Calculated properties

DFT-PBEsol gives Nb4Co4SnPb3 in P-43m an energy of formation of -0.1 eV/atom. PET-OMat-S (machine-learned potential) predicts that rhombohedral AgCrSeTe in R3m has an energy of formation of -0.1 eV/atom.